gaseous AlF2 (name: aluminium difluoride) was studied in ωB97M-V//ωB97X-D3(BJ), where its Al 3s share of the orbital emptied by vertical ionization equals 62 %, its Al 3p share of the orbital emptied by vertical ionization equals 16 %, its F 2p share of the orbital emptied by vertical ionization equals 14 %, its share of the orbital emptied by vertical ionization that lies outside the free atoms' occupied shells equals 6 % and its root-mean-square radius of the orbital emptied by vertical ionization equals 1.5 Å. gaseous AlCl(OMe) (name: chloro(methoxo)aluminium) was studied in ωB97M-V//ωB97X-D3(BJ), where its Al 3s share of the orbital emptied by vertical ionization equals 49 %, its Al 3p share of the orbital emptied by vertical ionization equals 24 %, its Cl 3p share of the orbital emptied by vertical ionization equals 14 %, its share of the orbital emptied by vertical ionization that lies outside the free atoms' occupied shells equals 6 % and its root-mean-square radius of the orbital emptied by vertical ionization equals 1.7 Å. gaseous Al(SH) (name: (sulfanyl)aluminium) was studied in ωB97M-V//ωB97X-D3(BJ), where its Al 3s share of the orbital emptied by vertical ionization equals 46 %, its S 3p share of the orbital emptied by vertical ionization equals 34 %, its Al 3p share of the orbital emptied by vertical ionization equals 15 %, its share of the orbital emptied by vertical ionization that lies outside the free atoms' occupied shells equals 4 % and its root-mean-square radius of the orbital emptied by vertical ionization equals 2.0 Å. Within ωB97M-V//ωB97X-D3(BJ), gaseous Al(NCO)2 (name: bis(isocyanato)aluminium) is found to have a Al 3s share of the orbital emptied by vertical ionization of 49 %, a Al 3p share of the orbital emptied by vertical ionization of 24 %, a N 2p share of the orbital emptied by vertical ionization of 10 %, a O 2p share of the orbital emptied by vertical ionization of 5 %, a N 2s share of the orbital emptied by vertical ionization of 4 % and a share of the orbital emptied by vertical ionization that lies outside the free atoms' occupied shells of 5 %.